| Formula | Symmetry | Case | Functional | Remark | Result |
|---|---|---|---|---|---|
| orthorhombic barium trisulfide | P21212, orthorhombic | p-type conduction | HSE06 + spin-orbit coupling | - | thermoelectric power at 900 K and a carrier density of 1e+18 cm⁻³ 764 uV/K; thermoelectric power at 900 K and a carrier density of 1e+19 cm⁻³ 565 uV/K; thermoelectric power at 900 K and a carrier density of 1e+20 cm⁻³ 367 uV/K; thermoelectric power at 900 K and a carrier density of 1e+21 cm⁻³ 169 uV/K |
| triclinic NaSn(C2O4)F·H2O | P-1, triclinic | p-type conduction | HSE06 + spin-orbit coupling | - | thermoelectric power at 900 K and a carrier density of 1e+18 cm⁻³ 724 uV/K; thermoelectric power at 900 K and a carrier density of 1e+19 cm⁻³ 526 uV/K; thermoelectric power at 900 K and a carrier density of 1e+20 cm⁻³ 327 uV/K; thermoelectric power at 900 K and a carrier density of 1e+21 cm⁻³ 131 uV/K |
| BaPdO3 | P63mc | electrons | r2SCAN + spin-orbit coupling | - | thermoelectric power at 900 K and a carrier density of 1e+18 cm⁻³ -853 uV/K; thermoelectric power at 900 K and a carrier density of 1e+19 cm⁻³ -655 uV/K; thermoelectric power at 900 K and a carrier density of 1e+20 cm⁻³ -457 uV/K; thermoelectric power at 900 K and a carrier density of 1e+21 cm⁻³ -260 uV/K |
| Y3NbO7 | C2221 | electrons | HSE06 + spin-orbit coupling | - | thermoelectric power at 900 K and a carrier density of 1e+18 cm⁻³ -741 uV/K; thermoelectric power at 900 K and a carrier density of 1e+19 cm⁻³ -543 uV/K; thermoelectric power at 900 K and a carrier density of 1e+20 cm⁻³ -346 uV/K; thermoelectric power at 900 K and a carrier density of 1e+21 cm⁻³ -162 uV/K |
| rhombohedral Cd4Te3Se | R3m, rhombohedral | electron transport | r2SCAN + spin-orbit coupling | The undoped crystal's own electrons and holes change the coefficient by 10 μV/K or more up to 10¹⁸ per cm³ at 900 K, and the second set's often at heavier doping and lower temperature too. Those values hang on the gap, and on giving electrons and holes the same relaxation time. r2SCAN usually makes a gap too narrow. HSE06 gives these bands a gap of 0.91 eV | thermoelectric power at 900 K and a carrier density of 1e+18 cm⁻³ -308 uV/K; thermoelectric power at 900 K and a carrier density of 1e+19 cm⁻³ -177 uV/K; thermoelectric power at 900 K and a carrier density of 1e+20 cm⁻³ -65 uV/K |
| ZnRe2O8 | P-3m1 | electrons | HSE06 + spin-orbit coupling | - | thermoelectric power at 900 K and a carrier density of 1e+18 cm⁻³ -846 uV/K; thermoelectric power at 900 K and a carrier density of 1e+19 cm⁻³ -647 uV/K; thermoelectric power at 900 K and a carrier density of 1e+20 cm⁻³ -449 uV/K; thermoelectric power at 900 K and a carrier density of 1e+21 cm⁻³ -250 uV/K |
| cubic potassium dodecahydrododecaborate | Fm-3, cubic | p-type conduction | r2SCAN + spin-orbit coupling | The holes are so heavy that they may hop rather than move in bands, which the calculation assumes | thermoelectric power at 900 K and a carrier density of 1e+18 cm⁻³ 960 uV/K; thermoelectric power at 900 K and a carrier density of 1e+19 cm⁻³ 762 uV/K; thermoelectric power at 900 K and a carrier density of 1e+20 cm⁻³ 563 uV/K; thermoelectric power at 900 K and a carrier density of 1e+21 cm⁻³ 366 uV/K |
| cubic CdZn3S4 | P-43m, cubic | electron transport | HSE06 + spin-orbit coupling | - | thermoelectric power at 900 K and a carrier density of 1e+18 cm⁻³ -430 uV/K; thermoelectric power at 900 K and a carrier density of 1e+19 cm⁻³ -238 uV/K; thermoelectric power at 900 K and a carrier density of 1e+20 cm⁻³ -87 uV/K |
| orthorhombic HfCoAs | Pnma, orthorhombic | p-type conduction | r2SCAN + spin-orbit coupling | The undoped crystal's own electrons and holes change the coefficient by 10 μV/K or more up to 10²¹ per cm³ at 300 K, up to 10²¹ at 600 K and up to 10²¹ at 900 K, and the second set's often at heavier doping and lower temperature too. Those values, of which some even have their sign reversed, hang on the overlap, and on giving electrons and holes the same relaxation time. r2SCAN can close a real gap. HSE06 gives these bands no gap | thermoelectric power at 900 K and a carrier density of 1e+18 cm⁻³ -44 uV/K; thermoelectric power at 900 K and a carrier density of 1e+19 cm⁻³ -43 uV/K; thermoelectric power at 900 K and a carrier density of 1e+20 cm⁻³ -38 uV/K; thermoelectric power at 900 K and a carrier density of 1e+21 cm⁻³ 18 uV/K |
| monoclinic RhSnTe | P21/c, monoclinic | electron transport | r2SCAN + spin-orbit coupling | The undoped crystal's own electrons and holes change the coefficient by 10 μV/K or more up to 10¹⁸ per cm³ at 300 K, up to 10¹⁹ at 600 K and up to 10²⁰ at 900 K, and the second set's often at heavier doping and lower temperature too. Those values, of which some even have their sign reversed, hang on the gap, and on giving electrons and holes the same relaxation time. r2SCAN usually makes a gap too narrow. HSE06 gives these bands a gap of 0.49 eV | thermoelectric power at 900 K and a carrier density of 1e+18 cm⁻³ 12 uV/K; thermoelectric power at 900 K and a carrier density of 1e+19 cm⁻³ -42 uV/K; thermoelectric power at 900 K and a carrier density of 1e+20 cm⁻³ -246 uV/K; thermoelectric power at 900 K and a carrier density of 1e+21 cm⁻³ -140 uV/K |
| orthorhombic CuAlZrS4 | Imma, orthorhombic | p-type conduction | r2SCAN + spin-orbit coupling | The undoped crystal's own electrons and holes change the coefficient by 10 μV/K or more up to 10¹⁸ per cm³ at 300 K, up to 10¹⁹ at 600 K and up to 10²⁰ at 900 K, and the second set's often at heavier doping and lower temperature too. Those values, of which some even have their sign reversed, hang on the gap, and on giving electrons and holes the same relaxation time. r2SCAN usually makes a gap too narrow. HSE06 gives these bands a gap of 0.86 eV | thermoelectric power at 900 K and a carrier density of 1e+18 cm⁻³ -41 uV/K; thermoelectric power at 900 K and a carrier density of 1e+19 cm⁻³ 11 uV/K; thermoelectric power at 900 K and a carrier density of 1e+20 cm⁻³ 252 uV/K; thermoelectric power at 900 K and a carrier density of 1e+21 cm⁻³ 137 uV/K |
| orthorhombic AuAsTe | Pca21, orthorhombic | electron transport | r2SCAN + spin-orbit coupling | The undoped crystal's own electrons and holes change the coefficient by 10 μV/K or more up to 10¹⁸ per cm³ at 600 K and up to 10¹⁹ at 900 K, and the second set's often at heavier doping and lower temperature too. Those values hang on the gap, and on giving electrons and holes the same relaxation time. r2SCAN usually makes a gap too narrow. HSE06 gives these bands a gap of 0.72 eV | thermoelectric power at 900 K and a carrier density of 1e+18 cm⁻³ -91 uV/K; thermoelectric power at 900 K and a carrier density of 1e+19 cm⁻³ -274 uV/K; thermoelectric power at 900 K and a carrier density of 1e+20 cm⁻³ -243 uV/K; thermoelectric power at 900 K and a carrier density of 1e+21 cm⁻³ -121 uV/K |
| rhombohedral Ba3V2S8 | R-3m, rhombohedral | p-type conduction | r2SCAN + spin-orbit coupling | - | thermoelectric power at 900 K and a carrier density of 1e+18 cm⁻³ 728 uV/K; thermoelectric power at 900 K and a carrier density of 1e+19 cm⁻³ 533 uV/K; thermoelectric power at 900 K and a carrier density of 1e+20 cm⁻³ 338 uV/K; thermoelectric power at 900 K and a carrier density of 1e+21 cm⁻³ 162 uV/K |
| stannite-type Cu2CdSiTe4 | - | p-type conduction | HSE06 + spin-orbit coupling | - | thermoelectric power at 900 K and a carrier density of 1e+18 cm⁻³ 592 uV/K; thermoelectric power at 900 K and a carrier density of 1e+19 cm⁻³ 403 uV/K; thermoelectric power at 900 K and a carrier density of 1e+20 cm⁻³ 218 uV/K; thermoelectric power at 900 K and a carrier density of 1e+21 cm⁻³ 92 uV/K |
| orthorhombic SrYCuTe2S | Cmcm, orthorhombic | p-type conduction | HSE06 + spin-orbit coupling | - | thermoelectric power at 900 K and a carrier density of 1e+18 cm⁻³ 602 uV/K; thermoelectric power at 900 K and a carrier density of 1e+19 cm⁻³ 414 uV/K; thermoelectric power at 900 K and a carrier density of 1e+20 cm⁻³ 226 uV/K; thermoelectric power at 900 K and a carrier density of 1e+21 cm⁻³ 76 uV/K |
| monoclinic Ba2MgO3 | C2/c, monoclinic | p-type conduction | HSE06 + spin-orbit coupling | - | thermoelectric power at 900 K and a carrier density of 1e+18 cm⁻³ 850 uV/K; thermoelectric power at 900 K and a carrier density of 1e+19 cm⁻³ 651 uV/K; thermoelectric power at 900 K and a carrier density of 1e+20 cm⁻³ 453 uV/K; thermoelectric power at 900 K and a carrier density of 1e+21 cm⁻³ 259 uV/K |
| orthorhombic Ba2Ta2O7 | Cmcm, orthorhombic | p-type conduction | r2SCAN + spin-orbit coupling | - | thermoelectric power at 900 K and a carrier density of 1e+18 cm⁻³ 832 uV/K; thermoelectric power at 900 K and a carrier density of 1e+19 cm⁻³ 633 uV/K; thermoelectric power at 900 K and a carrier density of 1e+20 cm⁻³ 436 uV/K; thermoelectric power at 900 K and a carrier density of 1e+21 cm⁻³ 243 uV/K |
| Sc3IrO6 | R-3 | holes | HSE06 + spin-orbit coupling | The holes are so heavy that they may hop rather than move in bands, which the calculation assumes | thermoelectric power at 900 K and a carrier density of 1e+18 cm⁻³ 829 uV/K; thermoelectric power at 900 K and a carrier density of 1e+19 cm⁻³ 630 uV/K; thermoelectric power at 900 K and a carrier density of 1e+20 cm⁻³ 431 uV/K; thermoelectric power at 900 K and a carrier density of 1e+21 cm⁻³ 229 uV/K |
| orthorhombic Hg2GeO4 | Fddd, orthorhombic | p-type conduction | r2SCAN + spin-orbit coupling | The undoped crystal's own electrons and holes change the coefficient by 10 μV/K or more up to 10¹⁸ per cm³ at 900 K, and the second set's often at heavier doping and lower temperature too. Those values hang on the gap, and on giving electrons and holes the same relaxation time. r2SCAN usually makes a gap too narrow. HSE06 gives these bands a gap of 2.47 eV | thermoelectric power at 900 K and a carrier density of 1e+18 cm⁻³ 856 uV/K; thermoelectric power at 900 K and a carrier density of 1e+19 cm⁻³ 668 uV/K; thermoelectric power at 900 K and a carrier density of 1e+20 cm⁻³ 469 uV/K; thermoelectric power at 900 K and a carrier density of 1e+21 cm⁻³ 270 uV/K |
| Ru4Al3B2 | P4/mmm | holes | r2SCAN + spin-orbit coupling | The undoped crystal's own electrons and holes change the coefficient by 10 μV/K or more up to 10²¹ per cm³ at 300 K, up to 10²¹ at 600 K and up to 10²¹ at 900 K, and the second set's often at heavier doping and lower temperature too. Those values hang on the overlap, and on giving electrons and holes the same relaxation time. r2SCAN can close a real gap. HSE06 gives these bands no gap | thermoelectric power at 900 K and a carrier density of 1e+18 cm⁻³ 7 uV/K; thermoelectric power at 900 K and a carrier density of 1e+19 cm⁻³ 7 uV/K; thermoelectric power at 900 K and a carrier density of 1e+20 cm⁻³ 7 uV/K; thermoelectric power at 900 K and a carrier density of 1e+21 cm⁻³ 7 uV/K |
| alpha-PbO | P4/nmm | holes | r2SCAN + spin-orbit coupling | - | thermoelectric power at 900 K and a carrier density of 1e+18 cm⁻³ 728 uV/K; thermoelectric power at 900 K and a carrier density of 1e+19 cm⁻³ 531 uV/K; thermoelectric power at 900 K and a carrier density of 1e+20 cm⁻³ 332 uV/K; thermoelectric power at 900 K and a carrier density of 1e+21 cm⁻³ 136 uV/K |
| tetragonal InAlTe2 | I4/mcm, tetragonal | electron transport | HSE06 + spin-orbit coupling | - | thermoelectric power at 900 K and a carrier density of 1e+18 cm⁻³ 18 uV/K; thermoelectric power at 900 K and a carrier density of 1e+19 cm⁻³ -54 uV/K; thermoelectric power at 900 K and a carrier density of 1e+20 cm⁻³ -160 uV/K |
| rhombohedral SnGe7Te8 | R3m, rhombohedral | p-type conduction | HSE06 + spin-orbit coupling | - | thermoelectric power at 900 K and a carrier density of 1e+18 cm⁻³ 153 uV/K; thermoelectric power at 900 K and a carrier density of 1e+19 cm⁻³ 374 uV/K; thermoelectric power at 900 K and a carrier density of 1e+20 cm⁻³ 229 uV/K; thermoelectric power at 900 K and a carrier density of 1e+21 cm⁻³ 68 uV/K |
| orthorhombic Sr2VN3 | Cmce, orthorhombic | electron transport | HSE06 + spin-orbit coupling | - | thermoelectric power at 900 K and a carrier density of 1e+18 cm⁻³ -650 uV/K; thermoelectric power at 900 K and a carrier density of 1e+19 cm⁻³ -452 uV/K; thermoelectric power at 900 K and a carrier density of 1e+20 cm⁻³ -259 uV/K; thermoelectric power at 900 K and a carrier density of 1e+21 cm⁻³ -94 uV/K |
| monoclinic BiSbTe3 | P21/m, monoclinic | p-type conduction | r2SCAN + spin-orbit coupling | The undoped crystal's own electrons and holes change the coefficient by 10 μV/K or more up to 10¹⁸ per cm³ at 300 K, up to 10²⁰ at 600 K and up to 10²⁰ at 900 K, and the second set's often at heavier doping and lower temperature too. Those values, of which some even have their sign reversed, hang on the gap, and on giving electrons and holes the same relaxation time. r2SCAN usually makes a gap too narrow. HSE06 gives these bands a gap of 0.33 eV | thermoelectric power at 900 K and a carrier density of 1e+18 cm⁻³ -20 uV/K; thermoelectric power at 900 K and a carrier density of 1e+19 cm⁻³ -3 uV/K; thermoelectric power at 900 K and a carrier density of 1e+20 cm⁻³ 145 uV/K; thermoelectric power at 900 K and a carrier density of 1e+21 cm⁻³ 129 uV/K |
| CaAl2O(BO3)2 | R-3c | electrons | HSE06 + spin-orbit coupling | - | thermoelectric power at 900 K and a carrier density of 1e+18 cm⁻³ -555 uV/K; thermoelectric power at 900 K and a carrier density of 1e+19 cm⁻³ -358 uV/K; thermoelectric power at 900 K and a carrier density of 1e+20 cm⁻³ -171 uV/K |
| trigonal La3Ga3Al2SnO14 | P321, trigonal | p-type conduction | HSE06 + spin-orbit coupling | - | thermoelectric power at 900 K and a carrier density of 1e+18 cm⁻³ 835 uV/K; thermoelectric power at 900 K and a carrier density of 1e+19 cm⁻³ 636 uV/K; thermoelectric power at 900 K and a carrier density of 1e+20 cm⁻³ 438 uV/K; thermoelectric power at 900 K and a carrier density of 1e+21 cm⁻³ 241 uV/K |
| orthorhombic Ca2BiIrO8 | Cmmm, orthorhombic | p-type conduction | r2SCAN + spin-orbit coupling | The undoped crystal's own electrons and holes change the coefficient by 10 μV/K or more up to 10¹⁹ per cm³ at 600 K and up to 10²⁰ at 900 K, and the second set's often at heavier doping and lower temperature too. Those values hang on the gap, and on giving electrons and holes the same relaxation time. r2SCAN usually makes a gap too narrow. HSE06 gives these bands a gap of 1.25 eV | thermoelectric power at 900 K and a carrier density of 1e+18 cm⁻³ 206 uV/K; thermoelectric power at 900 K and a carrier density of 1e+19 cm⁻³ 213 uV/K; thermoelectric power at 900 K and a carrier density of 1e+20 cm⁻³ 258 uV/K; thermoelectric power at 900 K and a carrier density of 1e+21 cm⁻³ 177 uV/K |
| hexagonal barium zirconium selenide | - | p-type conduction | r2SCAN + spin-orbit coupling | The undoped crystal's own electrons and holes change the coefficient by 10 μV/K or more up to 10¹⁹ per cm³ at 300 K, up to 10²⁰ at 600 K and up to 10²⁰ at 900 K, and the second set's often at heavier doping and lower temperature too. Those values hang on the gap, and on giving electrons and holes the same relaxation time. r2SCAN can close a real gap. HSE06 gives these bands a gap of 0.02 eV | thermoelectric power at 900 K and a carrier density of 1e+18 cm⁻³ 5 uV/K; thermoelectric power at 900 K and a carrier density of 1e+19 cm⁻³ 12 uV/K; thermoelectric power at 900 K and a carrier density of 1e+20 cm⁻³ 79 uV/K; thermoelectric power at 900 K and a carrier density of 1e+21 cm⁻³ 155 uV/K |
| monoclinic magnesium niobate | C2/m, monoclinic | electron transport | r2SCAN + spin-orbit coupling | - | thermoelectric power at 900 K and a carrier density of 1e+18 cm⁻³ -853 uV/K; thermoelectric power at 900 K and a carrier density of 1e+19 cm⁻³ -654 uV/K; thermoelectric power at 900 K and a carrier density of 1e+20 cm⁻³ -456 uV/K; thermoelectric power at 900 K and a carrier density of 1e+21 cm⁻³ -258 uV/K |
| tetragonal CZTS | P-42c, tetragonal | p-type conduction | r2SCAN + spin-orbit coupling | The undoped crystal's own electrons and holes change the coefficient by 10 μV/K or more up to 10¹⁸ per cm³ at 600 K and up to 10¹⁹ at 900 K, and the second set's often at heavier doping and lower temperature too. Those values, of which some even have their sign reversed, hang on the gap, and on giving electrons and holes the same relaxation time. r2SCAN usually makes a gap too narrow. HSE06 gives these bands a gap of 1.28 eV | thermoelectric power at 900 K and a carrier density of 1e+18 cm⁻³ -137 uV/K; thermoelectric power at 900 K and a carrier density of 1e+19 cm⁻³ 235 uV/K; thermoelectric power at 900 K and a carrier density of 1e+20 cm⁻³ 344 uV/K; thermoelectric power at 900 K and a carrier density of 1e+21 cm⁻³ 164 uV/K |
| rhombohedral BaZn(CO3)2 | R-3, rhombohedral | electron transport | HSE06 + spin-orbit coupling | - | thermoelectric power at 900 K and a carrier density of 1e+18 cm⁻³ -611 uV/K; thermoelectric power at 900 K and a carrier density of 1e+19 cm⁻³ -414 uV/K; thermoelectric power at 900 K and a carrier density of 1e+20 cm⁻³ -223 uV/K; thermoelectric power at 900 K and a carrier density of 1e+21 cm⁻³ -76 uV/K |